Crystal & Symmetry & System & Functional & Remark & Formation energy E_f [eV] \\
\hline
TiSi2C3 & P3m1, #156 & neutral silicon on the carbon site (Si_C) (next to 4 Si), 54-atom supercell, referenced to the pure elements & DFT-r2SCAN & - & 2.87 \\
In3Ga3Al2N8 & Pm & neutral N vacancy (site 2 of 8), 32-atom cell, from the pure elements & DFT-HSE06 & doubtful: it includes the strain energy of another functional's geometry & 3.37 \\
HfSn3O8 & Immm & neutral O vacancy (site 1 of 3), 24-atom cell, from the pure elements & DFT-HSE06 & doubtful: it includes the strain energy of another functional's geometry & 4.61 \\
MoVS3Se & Pmm2, #25 & neutral copper in an interstitial position (Cu_i), 24-atom supercell, referenced to the pure elements & DFT-r2SCAN & doubtful: it includes the strain energy of another functional's geometry & -0.44 \\
ZrTi2VSi8 & Amm2, #38 & neutral silicon-site vacancy (v_Si) (next to 8 Si, 2 Ti, 1 V and 1 Zr), 36-atom supercell, referenced to the pure elements & DFT-PBEsol & - & 1.02 \\
Ti3SiO8 & P2/m, #10 & neutral titanium on the silicon site (Ti_Si), 48-atom supercell, referenced to the pure elements & DFT-PBEsol & - & -1.21 \\
Fe2Pt3Ni3 & Pmmm, #47 & neutral hydrogen in an interstitial position (H_i), 32-atom supercell, referenced to the pure elements & r2SCAN+rVV10 & doubtful: it includes the strain energy of another functional's geometry & 0.49 \\
W2AgCuAl8 & P312 & neutral Al vacancy (next to 1 Ag, 8 Al, 1 Cu and 2 W), 36-atom cell, from the pure elements & r2SCAN+SOC & doubtful: it includes the strain energy of another functional's geometry & 1.93 \\
VW5Mo6 & Immm, #71 & neutral vanadium on the molybdenum site (next to 1 V and 7 W), 24-atom supercell, referenced to the pure elements & MACE-MPA-0 (machine-learned potential) & - & -0.32 \\
Cd3Zn2S4Te & Imm2 & neutral Zn vacancy (next to 2 S and 2 Te), 30-atom cell, from the pure elements & DFT (LDA) & doubtful: it includes the strain energy of another functional's geometry & 2.23 \\
CaCuBi & P31m, #157 & neutral calcium-site vacancy (V_Ca), 27-atom supercell, referenced to the pure elements & DFT-PBEsol & - & 2.15 \\
Li2PdSb & F-43m, #216 & neutral palladium-site vacancy (V_Pd), 32-atom supercell, referenced to the pure elements & vdW-DF3-opt1 & doubtful: it includes the strain energy of another functional's geometry & 1.38 \\